orthorhombic dicobalt carbide (Co2C) (space group Pnnm, No. 58) by MACE-MPA-0 (machine-learned potential) (remark: without LO-TO splitting) -> highest zone-center phonon 501 cm⁻¹
V4Ge3Sn (space group R3m) by PET-OMat-S (machine-learned potential) (remark: without LO-TO splitting) -> highest zone-center phonon 303 cm⁻¹
monoclinic Cd3ZnS3Te (space group Pm, No. 6) by DFT-PBEsol -> hole mass (harmonic mean over directions) 0.258 m_e, shear modulus (Hill average) 18.58 GPa, Young's modulus (Hill average) 50.37 GPa, Poisson's ratio (Hill average) 0.356, longitudinal speed of sound in a polycrystal 4.024 km/s
monoclinic In2Ga2SSe3 (space group Pm, No. 6), -2% biaxial strain in the (001) plane by HSE06+D3(BJ) -> calculated smallest direct gap 1.773 eV, energy relative to the unstrained cell 6.922 meV/atom, mean in-plane stress, positive in tension -2.289 GPa